Calculated properties

InCo2La6 [Immm] was studied in r2SCAN meta-GGA, where its cell volume per atom equals 29.2 Å^3/atom.

Within r2SCAN+rVV10, PtBa3Se2 [Immm] is found to have a cell volume per atom of 34.7 Å^3/atom.

ZrScGe [P-62m] was studied in r2SCAN meta-GGA, where its cell volume per atom equals 20.2 Å^3/atom.

TcCuCa2O6 [P21/c] was studied in r2SCAN+U, where its cell volume per atom equals 11.4 Å^3/atom.

Within r2SCAN meta-GGA, AgNiMg5 [P4/mmm] is found to have a cell volume per atom of 19.3 Å^3/atom.

Within r2SCAN meta-GGA, La2CoIr [Amm2] is found to have a cell volume per atom of 24.3 Å^3/atom.

VNa6I8 [Fm-3m] was studied in r2SCAN+U+rVV10, where its cell volume per atom equals 33.8 Å^3/atom.

Within r2SCAN meta-GGA, V2Fe3Al [Cmmm] is found to have a cell volume per atom of 12.0 Å^3/atom.